Relaxed structures from a DFT study of the aqueous oxidation of the Si-H bond of SiH(GeH3)2-H (a cluster model of SiGe) by H2O2 with HF; 3 further explicit waters, its parts already together

They can include metastable forms and fragments. Learned potentials proposed many of the starting structures.

The reactants' complex (1 F, 2 Ge, 17 H, 5 O and 1 Si atoms, singlet), relaxed in B3LYP-D4 in a continuum of water:
26
pbc="F F F"
Ge -2.006 -0.143 -2.223
Si -1.832 0.705 0.005
Ge -2.438 -0.965 1.602
H -0.443 1.164 0.257
O 3.173 1.804 -0.001
O 2.187 2.663 0.607
F 1.404 1.098 2.663
O 1.727 0.596 -1.987
O 1.148 -1.682 -0.519
O 1.306 -1.222 2.086
H -1.37 -1.545 -2.331
H -1.287 0.784 -3.228
H -3.485 -0.259 -2.647
H -2.734 1.88 0.153
H -3.929 -1.334 1.459
H -2.2 -0.477 3.047
H -1.607 -2.247 1.389
H 1.302 -0.88 -1.072
H 1.869 2.116 1.365
H 2.238 0.409 -2.792
H 0.95 1.093 -2.293
H 2.662 1.384 -0.74
H 0.281 -2.017 -0.797
H 1.211 -1.374 1.098
H 0.532 -1.645 2.493
H 1.341 0.094 2.405

The products' complex (1 F, 2 Ge, 17 H, 5 O and 1 Si atoms, singlet), relaxed in B3LYP-D4 in a continuum of water:
26
pbc="F F F"
Ge 0.179 -2.19 -1.69
Si 1.478 -1.469 0.189
Ge 1.307 -3.065 1.968
H 0.025 0.171 0.887
O 0.995 0.046 0.699
O -2.007 1.034 -1.64
F -1.716 3.104 1.48
O -1.633 0.418 1.061
O -0.796 3.282 -0.708
O 1.739 2.455 -0.371
H -1.283 -2.453 -1.271
H 0.746 -3.496 -2.286
H 0.162 -1.12 -2.806
H 2.9 -1.307 -0.211
H 1.778 -4.458 1.498
H 2.158 -2.656 3.19
H -0.16 -3.193 2.434
H 1.551 1.556 -0.005
H -1.449 0.488 -2.215
H -1.768 1.336 1.386
H -2.111 -0.164 1.671
H -1.946 0.618 -0.752
H -1.298 3.22 0.509
H -1.219 2.514 -1.178
H 0.167 3.032 -0.632
H 2.203 2.296 -1.208

An intermediate (1 F, 2 Ge, 17 H, 5 O and 1 Si atoms, singlet), relaxed in B3LYP-D4 in a continuum of water:
26
pbc="F F F"
Ge 2.629 0.384 1.843
Si 1.631 0.209 -0.327
Ge 3.609 -0.894 -1.386
H 1.656 1.372 -1.264
O 0.036 1.251 0.281
O -0.787 0.647 1.318
F -3.889 1.191 -0.937
O -3.918 -1.343 -0.181
O -1.679 -1.698 0.804
O -1.689 1.825 -1.557
H 1.642 0.813 2.964
H 3.763 1.435 1.833
H 3.262 -0.952 2.297
H 0.737 -0.958 -0.571
H 3.997 -2.295 -0.808
H 3.449 -1.183 -2.916
H 4.96 -0.107 -1.326
H -1.27 -0.777 1.003
H -1.637 2.782 -1.709
H -0.25 0.738 2.129
H -3.969 -0.392 -0.46
H -4.612 -1.465 0.487
H -1.109 -2.131 0.142
H -2.658 -1.554 0.374
H -1.005 1.612 -0.83
H -2.9 1.491 -1.203

An intermediate (1 F, 2 Ge, 17 H, 5 O and 1 Si atoms, singlet), relaxed in B3LYP-D4 in a continuum of water:
26
pbc="F F F"
Ge -2.888 0.72 0.623
Si -1.149 0.809 -1.018
Ge -2.289 2.459 -2.493
H -1.065 -0.248 -2.071
O -0.117 -0.67 -0.086
O 0.375 -0.277 1.233
F 2.5 -3.434 0.504
O 2.665 0.738 0.634
O 0.777 -2.458 2.31
O 2.201 -1.585 -0.969
H -3.155 2.127 1.211
H -4.215 0.271 -0.037
H -2.631 -0.232 1.815
H 0.012 1.697 -0.73
H -3.652 2.004 -3.106
H -2.636 3.835 -1.837
H -1.456 2.869 -3.752
H 1.26 -1.288 -0.777
H 0.554 -1.218 1.744
H 2.395 -2.623 -0.167
H 3.293 0.852 1.366
H 2.578 1.616 0.226
H 1.186 -2.371 3.186
H 1.445 -2.912 1.739
H 1.288 0.163 1.059
H 2.727 -0.844 -0.607
